Calculated properties

Cd2SSe (space group P4/mmm) by DFT (PBE) => lowest q = 0 optical phonon frequency ν_opt (minus sign if imaginary) 31.97 cm-1